Computed values

Calculations on a Zn atom (bonded to 4 O; 2.71 Å from the defect) at an O vacancy holding two H (charge +2; as one H on metal and a hydroxyl; the missing O was bonded to 2 In, 1 Ga and 1 Zn; nearest metals In at 2.0 Å, Zn at 2.1 Å, Ga at 2.3 Å, In at 2.8 Å and Zn at 3.2 Å) in amorphous InGaZnO4 with HSE06 on r²SCAN geometries (remark: such values missed their lab check; a learned potential made the glass) yield a ⁶⁷Zn quadrupolar coupling constant C_Q of -22.7 MHz.